PBEsol on HSE06 geometries run on monoclinic ZrO2 in P21/c, interstitial H next to interstitial H, charge -1, spin 1/2, about C1 symmetry, nucleus: Zr with 7 O at 2.06 to 2.28 Å, 3.32 Å from the atom with the most spin (remark: hardly checked against measurements for such a metal; this charge is never the stable one; the orbital term is left out, and may be large; the isotropic part lacks core polarization) finished: axial ⁹¹Zr hyperfine coupling b (A∥ = a + 2b) = -1.59 MHz